Calculated properties

We ran DFT (r2SCAN) on Ag3SeF (R3) and found that its mean electron mass is 0.51 m_e.

We ran DFT-PBEsol on K3AlP2 (Ibam) (+2.4% biaxial strain in the (001) plane, other dimensions held) (remark: doubtful) and found that its static permittivity is 12.1.

We ran DFT (r2SCAN) on LaFe2C2 (I4/mmm) (+4.5% biaxial strain in the (001) plane) and found that its lowest optical phonon at the zone centre (negative if imaginary) is 93.94 cm⁻¹.

We ran DD-PBE0 on ScSb3S6 (R-3, no. 148) and found that its theoretical band gap is 2.29 eV.